First-principles data

* hexagonal Ni12Li2P7 (P-6): r2SCAN meta-GGA imaginary part of the dielectric constant due to interband transitions at 0.5 eV 73, imaginary part of the dielectric constant due to interband transitions at 0.75 eV 52, imaginary part of the dielectric constant due to interband transitions at 1 eV 41, imaginary part of the dielectric constant due to interband transitions at 1.25 eV 27, imaginary part of the dielectric constant due to interband transitions at 1.5 eV 20, imaginary part of the dielectric constant due to interband transitions at 2 eV 18
* TbNi2Si2 (I4/mmm): r2SCAN meta-GGA imaginary part of the dielectric constant due to interband transitions at 0.5 eV 54, imaginary part of the dielectric constant due to interband transitions at 0.75 eV 41, imaginary part of the dielectric constant due to interband transitions at 1 eV 23, imaginary part of the dielectric constant due to interband transitions at 1.25 eV 15, imaginary part of the dielectric constant due to interband transitions at 1.5 eV 13, imaginary part of the dielectric constant due to interband transitions at 2 eV 9.5
* orthorhombic Pt3Ca4Ge (Pmm2): r2SCAN meta-GGA imaginary part of the dielectric constant due to interband transitions at 0.5 eV 28, imaginary part of the dielectric constant due to interband transitions at 0.75 eV 23, imaginary part of the dielectric constant due to interband transitions at 1 eV 20, imaginary part of the dielectric constant due to interband transitions at 1.25 eV 17, imaginary part of the dielectric constant due to interband transitions at 1.5 eV 15, imaginary part of the dielectric constant due to interband transitions at 2 eV 14
* hexagonal Al3Ga6Co2Ba (P6/mmm): r2SCAN meta-GGA imaginary part of the dielectric constant due to interband transitions at 0.5 eV 4.4, imaginary part of the dielectric constant due to interband transitions at 0.75 eV 5.5, imaginary part of the dielectric constant due to interband transitions at 1 eV 16, imaginary part of the dielectric constant due to interband transitions at 1.25 eV 27, imaginary part of the dielectric constant due to interband transitions at 1.5 eV 31, imaginary part of the dielectric constant due to interband transitions at 2 eV 35
* Ir3Ga7 (Im-3m): r2SCAN meta-GGA imaginary part of the dielectric constant due to interband transitions at 3 eV 11, imaginary part of the dielectric constant due to interband transitions at 5 eV 10
* tetragonal InMg2Y (P4/mmm): r2SCAN meta-GGA imaginary part of the dielectric constant due to interband transitions at 0.5 eV 44, imaginary part of the dielectric constant due to interband transitions at 0.75 eV 26, imaginary part of the dielectric constant due to interband transitions at 1 eV 20, imaginary part of the dielectric constant due to interband transitions at 1.25 eV 17, imaginary part of the dielectric constant due to interband transitions at 1.5 eV 15, imaginary part of the dielectric constant due to interband transitions at 2 eV 15
* rhombohedral Pt8NiCa3 (R-3m): r2SCAN meta-GGA imaginary part of the dielectric constant due to interband transitions at 3 eV 10, imaginary part of the dielectric constant due to interband transitions at 5 eV 5.9
* cubic PtFe4W (F-43m): r2SCAN meta-GGA imaginary part of the dielectric constant due to interband transitions at 3 eV 20, imaginary part of the dielectric constant due to interband transitions at 5 eV 13